DFT results

Within r2SCAN+rVV10, the reaction Al* + 3 F* + 2 Ga(NMe2)3(g) → Al vacancy + AlF(NMe2)2(g) + 2 GaF(NMe2)2(g) at a top Al atom (originally bonded to 2 O and 2 F) on amorphous Al₂O₃ (7.2 F nm⁻²) (periodic surface cell, 1.11 nm² in area) (remark: this method missed its lab check on which materials etch; one patch of a glass that a learned potential made; the surface is metastable, as it has a lower form) is found to have an overall reaction energy per removed atom of 3.86 eV.
The reaction Zr* + 4 F* + 2 SiH4(g) → Zr vacancy + ZrH2F2(g) + 2 SiH3F(g) at a top Zr atom (originally bonded to 6 F) on (100)-oriented β-ZrF₄ surface (periodic surface cell, 1.54 nm² in area) was studied in r2SCAN+rVV10 (remark: this method missed its lab check on which materials etch), where its overall reaction energy per removed atom equals 5.77 eV.
Within ωB97M-V//r2SCAN+rVV10, the reaction Al* + 3 F* + CH3CN(g) → Al vacancy + AlF3(CH3CN)(g) at a top Al atom (originally bonded to 5 F) on fivefold-coordinated site on the α-AlF₃ (01-12) surface (periodic surface cell, 1.92 nm² in area) (remark: not checked against measurements) is found to have an overall reaction energy per removed atom of 4.06 eV.
The reaction Hf* + 4 F* + Hhfac(g) → Hf vacancy + HfF3(hfac)(g) + HF(g) at a top Hf atom (originally bonded to 5 F and 1 O) on amorphous HfO₂ (6.7 F nm⁻²) (periodic surface cell, 1.19 nm² in area) was studied in rev-vdW-DF2//r2SCAN+rVV10 (remark: r2SCAN+rVV10 missed its lab check on which materials etch; one patch of a glass that a learned potential made; the surface is metastable, as it has a lower form), where its overall reaction energy per removed atom equals 3.39 eV.
Within rev-vdW-DF2//r2SCAN+rVV10, the reaction Zr* + 4 F* + PMe3(g) → Zr vacancy + ZrF4(PMe3)(g) at a top Zr atom (originally bonded to 6 F) on (100)-oriented β-ZrF₄ surface (periodic surface cell, 1.54 nm² in area) (remark: not checked against measurements) is found to have an overall reaction energy per removed atom of 1.77 eV.
The etch reaction MgCl2(s) + HNMe2(g) → MgCl(NMe2)(g) + HCl(g) of bulk MgCl2 (R-3m) was studied in RPBE//r2SCAN+rVV10 (remark: only r2SCAN+rVV10 has a lab check's verdict), where its overall reaction energy per removed atom equals 3.11 eV.
The reaction Mg* + 2 Hacnac(g) → Mg vacancy holding 2 H + Mg(acnac)2(g) (acnac = 4-iminopent-2-en-2-olate) at a top Mg atom (originally bonded to 5 O) on bare MgO(100) (1.41 nm² cell) was studied in RPBE//r2SCAN+rVV10 (remark: r2SCAN+rVV10 missed its lab check on which materials etch), where its overall reaction energy per removed atom equals 0.56 eV.
The reaction Hf* + 4 F* + CH3CN(g) → Hf vacancy + HfF4(CH3CN)(g) at a top Hf atom (originally bonded to 6 F) on (100) facet of HfF₄ (periodic surface cell, 1.52 nm² in area) was studied in rev-vdW-DF2//r2SCAN+rVV10 (remark: not checked against measurements), where its overall reaction energy per removed atom equals 1.95 eV.
Within RPBE//r2SCAN+rVV10, the reaction Li* + F* + HNMe2(g) → Li vacancy + Li(NMe2)(g) + HF(g) at a top Li atom (originally bonded to 5 F) on LiF(100) (1.18 nm² cell) (remark: r2SCAN+rVV10 missed its lab check on which materials etch) is found to have an overall reaction energy per removed atom of 4.93 eV.
Within RPBE//r2SCAN+rVV10, the etch reaction SnF4(s) + 2 PMe3(g) → SnF4(PMe3)2(g) of bulk SnF₄ crystal (I4/mmm) (remark: only r2SCAN+rVV10 has a lab check's verdict) is found to have an overall reaction energy per removed atom of -1.37 eV.
The etch reaction NiCl2(s) + 2 NH3(g) → NiCl2(NH3)2(g) of bulk NiCl2 (R-3m) was studied in HSE06-D3(BJ)//r2SCAN+rVV10 (remark: only r2SCAN+rVV10 has a lab check's verdict; another spin state is close in energy), where its overall reaction energy per removed atom equals 0.30 eV.
Within ωB97M-V//r2SCAN+rVV10, the reaction Ga* + 3 F* + 3 Hacac(g) → Ga vacancy + Ga(acac)3(g) + 3 HF(g) at a top Ga atom (originally bonded to 5 F) on GaF₃(01-12) slab at its fivefold-coordinated site (periodic surface cell, 2.01 nm² in area) (remark: r2SCAN+rVV10 missed its lab check on which materials etch) is found to have an overall reaction energy per removed atom of 3.17 eV.
The reaction Zn* + 2 F* + SiH4(g) → Zn vacancy + ZnHF(g) + SiH3F(g) at a top Zn atom (originally bonded to 4 F and 1 O) on fluorinated wurtzite ZnO (10-10) surface with an F coverage of 11.9 nm⁻² (periodic surface cell, 1.34 nm² in area) was studied in r2SCAN+rVV10 (remark: this method missed its lab check on which materials etch; the surface is metastable, as it has a lower form), where its overall reaction energy per removed atom equals 1.86 eV.